1. hydroxylated (101) face of α-cristobalite SiO$_{2}$ with 4.9 OH nm⁻² present as single silanols, band of the O-H stretch of OH bonded to Hf and Si (one mode per cell) at the reacting site after the step O-HfCl2(OH)* + H2O → O-HfCl(OH)2* + HCl (earlier: HfCl4 binds at O-H and loses Cl as HCl, then H2O replaces the grafted group's Cl with OH, releasing HCl), 1.6 nm² cell: rev-vdW-DF2 (remark: the product may have lower forms) mean bond distance of the stretching bonds 0.978 Å